Computed values

Calculations on a Zn atom (bonded to 4 O; 2.78 Å from the defect) at interstitial H (charge -1; as a hydroxyl; nearest metals Ga at 2.4 Å, Zn at 2.8 Å, In at 2.9 Å, Ga at 3.0 Å and Ga at 3.2 Å) in InGaZnO₄ (amorphous, low density, 5.24 g/cm³) with DFT-r2SCAN (remark: not checked against measurements; a learned potential made the glass; it may ionize in a larger cell; metals trap two of the electrons, and in HSE06 such forms are almost never as stable as charge +1; includes a lasting rearrangement of the glass; without the cell's charged background, about 0.2 eV higher per unit of positive charge; with the core hole its sign may differ) yield an initial-state Zn 1s binding-energy shift (relative to its element's mean in the defect-free film) of 0.10 eV and an initial-state Zn 1s binding-energy shift (relative to the same atom without the defect) of -0.30 eV.

Calculations on gaseous Zr(MeCp)Me(OMe) (name: methoxo(methyl)(methylcyclopentadienyl)zirconium) with ωB97X-D3(BJ) yield a Hirshfeld spin population on the methyl ligand of 0.02 and a Hirshfeld spin population on the methoxo ligand of 0.01.

With r2SCAN+rVV10, we obtain for Ge-doped monoclinic Hf₀.₅Zr₀.₅O₂ (P21/c) with 6.25% of cation sites substituted (clamped to the polar phase's (001) plane at -3% biaxial strain, in its own lowest orientation, one quasi-random Hf15Zr15Ge2O64 cell) a mean Bader charge of Ge of 2.54 e, a mean Bader charge of Hf of 2.71 e, a mean Bader charge of Zr of 2.68 e and a mean Bader charge of O of -1.34 e.

With r2SCAN+rVV10, we obtain for a free-standing (100) film of 6 cation layers cut from monoclinic (P21/c) Hf0.5Zr0.5O2 (Hf and Zr in alternate planes, at +1.5% biaxial strain, bare) (remark: not checked against measurements) an in-plane stress along the cell's 5.29 Å edge (of the equally strained bulk crystal, positive if tensile) of 6.59 GPa, an in-plane stress perpendicular to the cell's 5.29 Å edge (of the equally strained bulk crystal, positive if tensile) of 5.11 GPa, an in-plane shear stress magnitude along the cell's 5.29 Å edge (of the equally strained bulk crystal) of 0.01 GPa, a surface stress along the cell's 5.29 Å edge (positive if tensile) of -0.07 N/m, a surface stress perpendicular to the cell's 5.29 Å edge (positive if tensile) of -0.34 N/m and a magnitude of the shear surface stress along the cell's 5.29 Å edge of 0.00 N/m.

Calculations on tungsten substituting for silicon in 4H-SiC (4H polytype, charge +1, spin 1/2, on the quasi-cubic site of Si, about Cs symmetry, nucleus: Si with 4 C at 1.87 to 1.90 Å, 3.09 Å from the atom with the most spin) with r2SCAN on HSE06 geometries (remark: the isotropic part lacks core polarization) yield an isotropic ²⁹Si hyperfine coupling a of -74.3 MHz and an axial ²⁹Si hyperfine coupling b (A∥ = a + 2b) of -3.92 MHz.

With ωB97M-V//r2SCAN+rVV10, we obtain for the reaction O-H* + HfCl4 → O-HfCl3* + HCl at a full inhibitor layer of acetic acid (bound by AcOH + OH* → C2H3O2* + H2O; 4.1 per nm²), less one molecule per cell, on amorphous TiO₂ film surface with an areal OH density of 4.1/nm² (1.46 nm² cell) (remark: not checked against measurements; one patch of a glass that a learned potential made) a transition-state energy (relative to the separated reactants) of -0.56 eV, an activation barrier (from the adsorbed state) of 0.69 eV, a shift of the transition-state energy by the inhibitor (inhibited less uninhibited surface, each at its best site) of 0.88 eV, a reaction energy (from the separated reactants to the adsorbed products) of -0.78 eV and a reaction energy (from the separated reactants to the separated products) of -0.46 eV.

Calculations on an isolated pair of neutral B and Sn atoms (lowest electronic state found, spin-unrestricted) with scalar-relativistic r2SCAN yield a net number of unpaired spins (0.4 Å apart) of 1, a net number of unpaired spins (0.45 Å apart) of 1, a net number of unpaired spins (0.5 Å apart) of 1, a net number of unpaired spins (0.6 Å apart) of 1, a net number of unpaired spins (0.7 Å apart) of 1 and a net number of unpaired spins (0.8 Å apart) of 1.

With LAK on r2SCAN geometries, we obtain for a Ga atom (with a share of the trapped electrons; neighbours O at 1.88, 1.88 and 1.94 Å; nearest metal Ga at 2.58 Å; 1.59 Å from the defect) at an O vacancy (charge 0; the missing O was bonded to 1 In and 2 Ga; nearest metals Ga at 1.5 Å, Ga at 1.6 Å, In at 2.3 Å, In at 3.5 Å and Ga at 3.6 Å) in non-crystalline In-Ga oxide of metal composition In:Ga = 1:1 (remark: such values missed their lab check; a learned potential made the glass; includes a lasting rearrangement of the glass) a quadrupole coupling C_Q of ⁷¹Ga of 22.8 MHz and a field-gradient asymmetry η of 0.45.

Calculations on Si–N scission by H2O (aq, H₃PO₄-assisted) at corner SiF-NH of cage Si₄(NH)₆ (Si3N4 cluster model, H at other corners) (3 further explicit waters, etchant at 1 mol/L, associative path) with PBE0-D3(BJ)/SMD//B3LYP-D4 (remark: this method missed its lab check; in ωB97M-V/SMD it lies below a neighboring minimum, so is no barrier from that side) yield a Gibbs energy of the second transition state relative to the separated reactants (H transfer, 25 °C) of -5.6 kJ/mol and a Gibbs energy of the third transition state relative to the separated reactants (H transfer, 25 °C) of -35.1 kJ/mol.

Calculations on EtCOOH adsorbed on dried amorphous SiO2, with strained, exposed Si and 1.4 free OH per nm² (coverage 0.69 per nm², intact) with r2SCAN+rVV10 (remark: this method missed its lab check; one small patch, and a learned potential made the glass; the surface is metastable, as it has a lower form; at best metastable, as a reacted form is lower in r2SCAN+rVV10) yield an adsorption energy (negative if bound) of -1.66 eV.

Calculations on zirconium substituting for magnesium in Zn₇MgSe₈ (space group F-43m) (an ordered alloy, with the pure elements as reservoirs) with DFT-HSE06 (remark: a hybrid suits this metal reservoir poorly; not checked against measurements) yield a formation energy with Fermi level in mid gap of 0.94 eV, a most stable charge with Fermi level in mid gap of 2 e, a formation energy with Fermi level at valence band top (charge +2) of -1.56 eV, a formation energy with Fermi level at valence band top (charge +1) of -0.13 eV and a formation energy with Fermi level at valence band top (charge 0) of 2.24 eV.

With DFT-HSE06, we obtain for boron substituting for magnesium in normal spinel Al₂MgO₄ (remark: a lower state may be missing; a charge may not be stable; the host's gap may be too narrow; this method missed its lab check) a transition level above valence band (+1/0) of 6.77 eV, a transition level below conduction band (+1/0) of 0.42 eV, a transition level above valence band (0/-1) of 6.80 eV and a transition level below conduction band (0/-1) of 0.39 eV.